Calculated properties

Ca3GaO (Pm-3m) / TM / volume per atom 22 Å^3/atom
Au2ZnSiS4 (Pmn21) / r2SCAN meta-GGA / mass per unit volume 6.045 g/cm3 / average distance from each atom to its closest neighbor 2.218 angstrom / length of lattice vector a 7.429 angstrom / lattice constant b 7.087 angstrom / c-axis length 6.424 angstrom / ⟨d⟩ from the Au site to its 4 NNs 2.608 angstrom